Relaxed structures from a DFT study of HI adsorbed on Ru(0001) precovered with 2.5 acac per nm²

They can include metastable forms and reference structures, such as a clean host or a free molecule. Learned potentials proposed many of the starting structures, and made any amorphous part.

A slab (C20H29IO8Ru100), relaxed in rev-vdW-DF2 with the first 50 atoms held:
158
Lattice="13.5531 0 0 -6.7765 11.7373 0 0 0 25" pbc="T T F"
Ru 0 1.565 6
Ru 2.711 1.565 6
Ru 5.421 1.565 6
Ru 8.132 1.565 6
Ru 10.842 1.565 6
Ru -1.355 3.912 6
Ru 1.355 3.912 6
Ru 4.066 3.912 6
Ru 6.777 3.912 6
Ru 9.487 3.912 6
Ru -2.711 6.26 6
Ru 0 6.26 6
Ru 2.711 6.26 6
Ru 5.421 6.26 6
Ru 8.132 6.26 6
Ru -4.066 8.607 6
Ru -1.355 8.607 6
Ru 1.355 8.607 6
Ru 4.066 8.607 6
Ru 6.776 8.607 6
Ru -5.421 10.955 6
Ru -2.711 10.955 6
Ru 0 10.955 6
Ru 2.711 10.955 6
Ru 5.421 10.955 6
Ru 1.355 0.782 8.138
Ru 4.066 0.782 8.138
Ru 6.777 0.782 8.138
Ru 9.487 0.782 8.138
Ru 12.198 0.782 8.138
Ru 0 3.13 8.138
Ru 2.711 3.13 8.138
Ru 5.421 3.13 8.138
Ru 8.132 3.13 8.138
Ru 10.843 3.13 8.138
Ru -1.355 5.477 8.138
Ru 1.355 5.477 8.138
Ru 4.066 5.477 8.138
Ru 6.777 5.477 8.138
Ru 9.487 5.477 8.138
Ru -2.711 7.825 8.138
Ru 0 7.825 8.138
Ru 2.711 7.825 8.138
Ru 5.421 7.825 8.138
Ru 8.132 7.825 8.138
Ru -4.066 10.172 8.138
Ru -1.355 10.172 8.138
Ru 1.355 10.172 8.138
Ru 4.066 10.172 8.138
Ru 6.777 10.172 8.138
Ru -2.706 10.95 10.241
Ru 0.009 1.572 10.294
Ru 2.697 1.563 10.266
Ru 5.418 1.564 10.279
Ru 8.131 1.564 10.271
Ru 10.852 1.56 10.265
Ru -1.357 3.915 10.286
Ru 1.346 3.908 10.276
Ru 4.069 3.911 10.276
Ru 6.778 3.921 10.286
Ru 9.477 3.914 10.284
Ru -0.006 6.249 10.282
Ru -2.709 6.264 10.3
Ru 2.714 6.252 10.278
Ru 5.425 6.254 10.28
Ru 8.131 6.252 10.27
Ru -4.064 8.608 10.28
Ru -1.37 8.609 10.275
Ru 1.355 8.595 10.265
Ru 4.061 8.618 10.269
Ru 6.773 8.606 10.267
Ru -0.006 10.941 10.267
Ru 2.707 10.943 10.268
Ru -5.419 10.958 10.276
Ru 5.418 10.951 10.261
Ru 6.748 0.749 12.315
Ru 4.075 0.775 12.302
Ru 9.52 0.782 12.309
Ru 12.203 0.754 12.301
Ru 2.743 3.106 12.311
Ru 5.392 3.107 12.34
Ru 8.13 3.109 12.338
Ru 10.825 3.106 12.332
Ru 4.067 5.443 12.307
Ru 1.379 5.464 12.345
Ru 9.486 5.455 12.325
Ru -0.034 7.835 12.329
Ru 2.713 7.812 12.326
Ru 8.103 7.804 12.316
Ru 5.407 7.853 12.348
Ru -1.363 10.18 12.3
Ru 6.728 10.183 12.3
Ru 1.357 0.751 12.386
Ru 0.01 3.11 12.419
Ru -1.357 5.471 12.361
Ru -2.725 7.878 12.384
Ru 1.325 10.148 12.361
Ru -4.089 10.188 12.398
Ru 4.03 10.228 12.408
Ru 6.761 5.456 12.48
H 10.387 3.107 14.299
H -0.18 7.441 14.333
O 7.946 7.472 14.329
O 1.575 0.431 14.433
O 9.874 0.455 14.413
O -1.276 5.209 14.414
O 1.595 5.257 14.438
C 7.725 6.154 14.414
O 5.253 7.734 14.442
O 2.575 7.911 14.359
C 3.257 10.711 14.42
C -1.078 3.904 14.483
H 9.843 5.558 14.531
O -2.852 8.146 14.516
C 1.601 8.778 14.512
C -4.566 9.858 14.47
C 1.858 10.179 14.491
C -4.224 11.26 14.51
C 0.222 3.294 14.633
C 6.364 5.657 14.649
I 6.853 2.119 14.657
H 7.919 9.684 14.675
H 4.177 0.945 14.751
C 1.439 4.037 14.806
H 9.072 0.708 14.931
H 0.237 2.282 15.043
C 11.308 3.08 14.965
C 5.381 6.632 15.044
C 0.289 8.228 15.002
H 1.116 10.797 15.021
H 11.565 2.032 15.145
C 8.871 5.413 15.065
C -3.711 8.828 15.122
C 3.812 -0.001 15.192
H 3.521 3.649 15.21
H 8.669 4.345 15.186
H 6.307 4.708 15.182
H -0.456 9.005 15.208
H -2.154 10.995 15.153
H 5.135 10.895 15.477
C 2.532 3.419 15.637
H 4.35 9.3 15.609
C 4.167 10.379 15.583
H 2.397 2.335 15.722
H 10.925 3.545 15.892
H 3.481 6.292 15.921
H 0.48 7.62 15.904
H 9.048 5.866 16.06
H 3.572 0.223 16.251
C 4.526 6.403 16.258
H 3.696 10.696 16.537
H 2.486 3.87 16.646
C -3.827 8.667 16.611
H 4.838 5.518 16.826
H 4.562 7.296 16.9
H -4.881 8.502 16.88
H -3.207 7.832 16.962
H -3.51 9.597 17.113

A slab (C20H29IO8Ru100), relaxed in rev-vdW-DF2 with the first 50 atoms held:
158
Lattice="13.5531 0 0 -6.7765 11.7373 0 0 0 25" pbc="T T F"
Ru 0 1.565 6
Ru 2.711 1.565 6
Ru 5.421 1.565 6
Ru 8.132 1.565 6
Ru 10.842 1.565 6
Ru -1.355 3.912 6
Ru 1.355 3.912 6
Ru 4.066 3.912 6
Ru 6.777 3.912 6
Ru 9.487 3.912 6
Ru -2.711 6.26 6
Ru 0 6.26 6
Ru 2.711 6.26 6
Ru 5.421 6.26 6
Ru 8.132 6.26 6
Ru -4.066 8.607 6
Ru -1.355 8.607 6
Ru 1.355 8.607 6
Ru 4.066 8.607 6
Ru 6.776 8.607 6
Ru -5.421 10.955 6
Ru -2.711 10.955 6
Ru 0 10.955 6
Ru 2.711 10.955 6
Ru 5.421 10.955 6
Ru 1.355 0.782 8.138
Ru 4.066 0.782 8.138
Ru 6.777 0.782 8.138
Ru 9.487 0.782 8.138
Ru 12.198 0.782 8.138
Ru 0 3.13 8.138
Ru 2.711 3.13 8.138
Ru 5.421 3.13 8.138
Ru 8.132 3.13 8.138
Ru 10.843 3.13 8.138
Ru -1.355 5.477 8.138
Ru 1.355 5.477 8.138
Ru 4.066 5.477 8.138
Ru 6.777 5.477 8.138
Ru 9.487 5.477 8.138
Ru -2.711 7.825 8.138
Ru 0 7.825 8.138
Ru 2.711 7.825 8.138
Ru 5.421 7.825 8.138
Ru 8.132 7.825 8.138
Ru -4.066 10.172 8.138
Ru -1.355 10.172 8.138
Ru 1.355 10.172 8.138
Ru 4.066 10.172 8.138
Ru 6.777 10.172 8.138
Ru 0.014 1.571 10.274
Ru 2.71 1.559 10.262
Ru 5.43 1.566 10.284
Ru 8.125 1.567 10.255
Ru 10.849 1.576 10.26
Ru -1.353 3.921 10.333
Ru 1.338 3.902 10.272
Ru 4.063 3.906 10.276
Ru 6.756 3.917 10.256
Ru 9.488 3.913 10.265
Ru -2.692 6.264 10.284
Ru -0.004 6.261 10.279
Ru 2.714 6.252 10.275
Ru 5.417 6.265 10.276
Ru 8.123 6.271 10.263
Ru -4.063 8.61 10.286
Ru -1.369 8.61 10.277
Ru 1.357 8.605 10.28
Ru 4.07 8.599 10.281
Ru 6.77 8.605 10.293
Ru -5.415 10.943 10.252
Ru -2.722 10.962 10.268
Ru 0.004 10.959 10.27
Ru 2.702 10.951 10.259
Ru 5.427 10.954 10.277
Ru 4.084 0.802 12.312
Ru 9.506 0.794 12.329
Ru 12.175 0.774 12.293
Ru 2.741 3.096 12.301
Ru 5.412 3.113 12.315
Ru 8.158 3.181 12.335
Ru 1.364 5.434 12.34
Ru 4.078 5.436 12.341
Ru 6.823 5.475 12.305
Ru 9.452 5.505 12.294
Ru 2.722 7.801 12.317
Ru 8.126 7.817 12.319
Ru -0.013 7.858 12.32
Ru -1.381 10.2 12.315
Ru 1.342 10.19 12.338
Ru 4.091 10.2 12.35
Ru 6.785 10.18 12.311
Ru 1.341 0.778 12.439
Ru 6.78 0.792 12.421
Ru 0.001 3.067 12.383
Ru 10.756 3.127 12.371
Ru -2.733 7.833 12.372
Ru 5.458 7.8 12.443
Ru -4.069 10.199 12.381
Ru -1.365 5.48 12.469
O 9.232 2.825 14.094
H 1.861 5.573 14.227
O 2.944 7.731 14.328
O 1.206 10.436 14.343
H 3.646 10.427 14.272
C 0.708 0.132 14.422
C 9.076 1.437 14.355
C 1.093 1.58 14.428
O 0.077 2.478 14.378
C -0.308 6.164 14.39
O -0.188 7.559 14.422
C 4.15 8.252 14.443
C 7.626 1.076 14.492
O 4.327 5.272 14.455
O -3.003 7.54 14.473
O -4.235 10.328 14.51
C 0.386 11.466 14.556
H 13.204 0.04 14.722
C -1.61 5.593 14.662
C 5.33 7.432 14.669
H -1.457 10.3 14.658
H 2.701 2.983 14.875
C 0.92 5.454 14.864
C 4.173 9.668 14.935
H 6.991 1.831 14.978
C 5.191 6.033 14.994
C -2.74 6.428 15.02
H 0.727 4.397 15.069
H -1.594 4.599 15.12
C -5.202 10.882 15.089
H 0.414 7.898 15.222
H 6.155 7.94 15.174
H 5.173 10.027 15.2
C -0.911 11.093 15.222
H 11.028 1.181 15.282
H 3.079 1.287 15.275
C 2.275 2.036 15.259
H 5.199 0.218 15.356
C 9.96 1.052 15.524
H 6.917 4.901 15.483
H 9.765 0.024 15.849
H 9.534 4.936 15.841
H 1.292 5.986 15.77
H 3.491 9.69 15.812
C 6.091 5.408 16.019
C 9.91 5.939 16.112
H -0.67 10.625 16.197
H 1.937 2.232 16.295
H 9.071 6.631 16.251
H 9.722 1.72 16.374
C -5.464 10.528 16.523
H 5.534 4.635 16.566
H 7.066 10.131 16.633
H 6.519 6.139 16.716
H -4.739 9.784 16.874
H -3.079 5.833 17.053
H -5.415 11.429 17.155
I 1.116 8.332 17.296

A slab (C20H29IO8Ru100), relaxed in rev-vdW-DF2 with the first 50 atoms held:
158
Lattice="13.5531 0 0 -6.7765 11.7373 0 0 0 25" pbc="T T F"
Ru 0 1.565 6
Ru 2.711 1.565 6
Ru 5.421 1.565 6
Ru 8.132 1.565 6
Ru 10.842 1.565 6
Ru -1.355 3.912 6
Ru 1.355 3.912 6
Ru 4.066 3.912 6
Ru 6.777 3.912 6
Ru 9.487 3.912 6
Ru -2.711 6.26 6
Ru 0 6.26 6
Ru 2.711 6.26 6
Ru 5.421 6.26 6
Ru 8.132 6.26 6
Ru -4.066 8.607 6
Ru -1.355 8.607 6
Ru 1.355 8.607 6
Ru 4.066 8.607 6
Ru 6.776 8.607 6
Ru -5.421 10.955 6
Ru -2.711 10.955 6
Ru 0 10.955 6
Ru 2.711 10.955 6
Ru 5.421 10.955 6
Ru 1.355 0.782 8.138
Ru 4.066 0.782 8.138
Ru 6.777 0.782 8.138
Ru 9.487 0.782 8.138
Ru 12.198 0.782 8.138
Ru 0 3.13 8.138
Ru 2.711 3.13 8.138
Ru 5.421 3.13 8.138
Ru 8.132 3.13 8.138
Ru 10.843 3.13 8.138
Ru -1.355 5.477 8.138
Ru 1.355 5.477 8.138
Ru 4.066 5.477 8.138
Ru 6.777 5.477 8.138
Ru 9.487 5.477 8.138
Ru -2.711 7.825 8.138
Ru 0 7.825 8.138
Ru 2.711 7.825 8.138
Ru 5.421 7.825 8.138
Ru 8.132 7.825 8.138
Ru -4.066 10.172 8.138
Ru -1.355 10.172 8.138
Ru 1.355 10.172 8.138
Ru 4.066 10.172 8.138
Ru 6.777 10.172 8.138
Ru 0.014 1.572 10.274
Ru 2.712 1.559 10.259
Ru 5.432 1.565 10.283
Ru 8.126 1.567 10.252
Ru 10.851 1.573 10.256
Ru -1.355 3.915 10.325
Ru 1.339 3.903 10.277
Ru 4.063 3.906 10.276
Ru 6.758 3.916 10.255
Ru 9.488 3.91 10.264
Ru -2.707 6.263 10.281
Ru -0.009 6.26 10.291
Ru 2.714 6.256 10.279
Ru 5.415 6.265 10.272
Ru 8.121 6.272 10.262
Ru -4.063 8.612 10.285
Ru -1.362 8.608 10.28
Ru 1.357 8.6 10.286
Ru 4.07 8.598 10.28
Ru 6.772 8.606 10.289
Ru -5.412 10.947 10.254
Ru 2.7 10.949 10.259
Ru -2.721 10.961 10.268
Ru 0.006 10.957 10.274
Ru 5.43 10.956 10.269
Ru 4.091 0.798 12.311
Ru 9.509 0.789 12.325
Ru 12.176 0.774 12.29
Ru 2.747 3.092 12.3
Ru 5.415 3.112 12.313
Ru 8.162 3.179 12.333
Ru 4.085 5.434 12.342
Ru 6.819 5.474 12.302
Ru 9.437 5.5 12.305
Ru 0.004 7.842 12.345
Ru 2.74 7.81 12.33
Ru 8.129 7.822 12.317
Ru -1.378 10.2 12.313
Ru 1.349 10.188 12.348
Ru 4.098 10.206 12.333
Ru 6.787 10.181 12.303
Ru 1.337 0.786 12.442
Ru 6.782 0.787 12.425
Ru 0.003 3.073 12.385
Ru 10.76 3.118 12.368
Ru 1.37 5.438 12.359
Ru -1.389 5.475 12.41
Ru -2.724 7.835 12.367
Ru -4.072 10.203 12.384
Ru 5.468 7.806 12.459
O 9.242 2.811 14.092
H 2.028 5.525 14.129
C 9.08 1.424 14.348
O 3.048 7.777 14.337
H 3.779 10.412 14.31
C 0.729 0.205 14.442
C 1.155 1.64 14.43
O 0.172 2.572 14.394
O 0.042 7.636 14.405
C 4.286 8.249 14.423
O 1.221 10.434 14.363
C 7.63 1.073 14.488
O 4.363 5.259 14.457
C -0.08 6.32 14.468
O -2.72 7.685 14.46
O -4.252 10.35 14.513
C -1.372 5.686 14.612
C 0.392 11.463 14.555
C -2.6 6.429 14.734
C 5.432 7.387 14.676
H -1.419 10.253 14.715
H 13.226 0.143 14.75
H 2.817 2.993 14.851
C 1.128 5.529 14.858
C 4.359 9.662 14.933
H 6.996 1.831 14.973
H -1.372 4.676 15.031
C 5.267 5.989 14.98
H 0.885 4.499 15.136
H 8.849 6.186 15.085
H 5.383 10.016 15.089
C -5.201 10.933 15.098
C 2.362 2.063 15.243
H 6.28 7.87 15.169
C -0.91 11.101 15.226
H 5.178 0.217 15.279
H 11.029 1.169 15.279
H 3.142 1.288 15.256
H 9.8 4.678 15.356
C 9.962 1.028 15.515
H 6.837 4.628 15.456
C 9.801 5.774 15.451
H 1.655 6.071 15.664
H 0.827 8.299 15.814
H 2.998 11.727 15.813
H 3.785 9.7 15.879
C 6.159 5.321 15.988
H -0.689 10.732 16.244
H 2.041 2.275 16.282
H 9.715 1.677 16.377
H 9.897 6.036 16.521
C -5.455 10.589 16.537
H 6.756 6.032 16.571
H 5.537 4.71 16.66
H 7.059 10.243 16.668
H -4.76 9.81 16.873
H -5.348 11.488 17.167
I 1.263 8.533 17.427
